First-principles data

Crystal; Case; Functional; Remark; Stable charge across the gap of 4H-SiC [e]
Al on Si's site with added H near the interface of nitrided SiO2 on 4H-SiC(11-20); 2.1 Å into the 4H-SiC from interface 1; HSE06 hybrid DFT; "one site in one model; shallow levels aren't counted; its depth differs with its charge"; 0.00